| crystal | symmetry | theory | result |
|---|---|---|---|
| Tl₃TiF₆ | No. 71 | r2SCAN+U | volume 19.6 Å³ per atom |
| double perovskite Cs₂KScCl₆ | - | evGW0 | calculated band gap 8.35 eV |
| LaTc₄O₁₂ | No. 229 | r2SCAN | density 5.47 g/cm³; energy above competing phases 57 meV/atom; cohesive energy 5.58 eV/atom; states at Fermi level 0.40 per eV per atom |
| Cs₂KAgF₆ | No. 225 | r2SCAN | calculated least direct gap 1.54 eV |
| NaTiVO₅ | No. 31 | r2SCAN+rVV10 | shear modulus 36 GPa; Young's modulus 91 GPa |
| CeCo₂B₆ | No. 71 | PBE | density 6.62 g/cm³; energy above competing phases 31 meV/atom; cohesive energy 6.27 eV/atom; states at Fermi level 0.75 per eV per atom |
| CsFeCdAs₂ | No. 129 | r2SCAN | density 5.47 g/cm³; energy above competing phases 65 meV/atom; cohesive energy 2.79 eV/atom; states at Fermi level 0.33 per eV per atom |
| Li₂BeP₄O₁₂ | No. 114 | r2SCAN | calculated least direct gap 6.76 eV |
| Ni5In2Si6O20 | P-1 | r2SCAN+U | volume 10.3 Å³ per atom |
| CaPbCl₄ | No. 141 | r2SCAN+rVV10 | density 4.08 g/cm³; energy above competing phases 41 meV/atom; cohesive energy 3.86 eV/atom |
| Co₉Ni | No. 164 | r2SCAN | net magnetic moment 1.71 μB per atom |
| CsMnSb₂ | No. 139 | PBE | volume 34.9 Å³ per atom |